First-principles data

## alpha-BeO, Ni on the Be site
r2SCAN with HSE06 band edges results
remark: this method missed its lab check
lowest stable charge state: -2 e

## Σ5 (740)/(810) asymmetric tilt grain boundary with a [001] tilt axis in FCC Cu
r2SCAN meta-GGA results
maximum interstitial hole radius (hole center to nearest nucleus): 2.04 angstrom

## monoclinic ZrO2 in P21/c, C interstitial defect, charge +4, atom: O with 1 C at 1.29 Å and 3 Zr at 2.28 to 2.39 Å, 1.3 Å from the defect
HSE06 ΔSCF on r2SCAN geometries results
remark: such values missed their lab check
O 1s BE shift referenced to the same crystallographic site in the pristine host: 4.47 eV
O 1s BE shift referenced to the mean over O sites in the pristine host: 4.22 eV

## sapphire (Al2O3), Ir interstitial defect, spin-polarized, total moment 1 μB at charge state +2 and 0 μB at charge state +1
HISS + one-dimensional multiphonon theory with HSE06 coupling results
remark: other routes probably dominate; depends on where the coupling is taken; such values missed their lab check badly, and real capture can be far faster
electron-capture cross section of the +2 charge state at 300 K, direct multiphonon process: 1.1e-20 cm²

## Re in P63/mmc, glide on (0001) with slip vector 1/3[2-1-10]
LDA on r2SCAN geometries results
remark: not checked against measurements
unstable SFE with both in-plane and out-of-plane relaxation: 753 mJ/m²

## H/Si(100)-(2×1) at 1 ML coverage (one H on each dimerized Si), band of the antisymmetric C-H stretch of CH3 bonded to N (the lower in wavenumber of 2 such; 5 modes per cell) at the reacting site after the step Si-H* + HfCp(NMe2)3 → Si-Hf(C5H5)(NMe2)2* + HNMe2, 1.2 nm² supercell
rev-vdW-DF2 results
remark: not checked against measurements; the product may have lower forms
IIR per cell (E ⊥ surface): 37 km/mol

## the reaction Ru(PhEt)(chd)* + O* → Ru(cyclo[CH2CHCHCHCHCH])(PhEt)* + OH* on Ru(0001) precovered with 7.5 O per nm², 1.59 nm² cell, PhEt: ethylbenzene, chd: 1,3-cyclohexadiene
harmonic transition-state theory on r2SCAN+rVV10//rev-vdW-DF2 results
remark: the same calculation in rev-vdW-DF2 missed its lab check on clean surfaces' barriers; may be too fast, as any rise to the separated fragments isn't counted
log10 of the forward rate coefficient in s⁻¹ per surface site at 200 °C, for unit coverages of the reactants: 1.9
log10 of the forward rate coefficient in s⁻¹ per surface site at 300 °C, for unit coverages of the reactants: 3.9
log10 of the forward rate coefficient in s⁻¹ per surface site at 400 °C, for unit coverages of the reactants: 5.3

## the reaction SiCl3N(CH3)2* → SiCl2N(CH3)2* + Cl* on Si-terminated tetragonal MoSi2(112)
r2SCAN+rVV10//rev-vdW-DF2 results
remark: the same calculation in rev-vdW-DF2 missed its lab check; the saddle is mainly another motion than the bond's breaking
barrier height from the adsorbed reactant to the transition state: 0.84 eV
transition-state level on the energy profile, with the gas-phase reactant as zero: -0.20 eV